DFT results

When Be3CdS6Zn2 (space group P3m1) is calculated with DFT-r2SCAN (remark: without LO-TO splitting), the ω_max(Γ) is 635 cm⁻¹.